DFT results

compound  case  method  remark  result
an O vacancy in amorphous InGaZnO4  Fermi level at the conduction band minimum, against ½O2  DD-PBE0  a learned potential made the glass; not checked against measurements  standard deviation over samples of the lowest formation energy plus long-range migration barrier, charge +2 0.17 eV
WCl5 adsorbed on amorphous SiO2 with 4.1 OH per nm²  coverage 0.69 per nm², intact  rev-vdW-DF2//r2SCAN+rVV10  the same calculation in r2SCAN+rVV10 missed its lab check; one small patch, and a learned potential made the glass; the surface is metastable, as it has a lower form  adsorption energy E_ads (negative = exothermic) -0.94 eV
Si(100)-(2×1), with one Cl on each dimer atom  etch step (*Si)2(*SiCl)SiCl + HF(g) → (*Si)2(*SiCl)SiF + HCl(g) (HF replacing Cl), 1.18 nm² cell  HSE06-D3(BJ)//r2SCAN+rVV10  r2SCAN+rVV10 missed its lab check on barriers  activation energy Ea with respect to the adsorbed reactant state 1.23 eV; transition-state energy relative to the separated reactants 1.10 eV; Ea,rev (from adsorbed products) 1.31 eV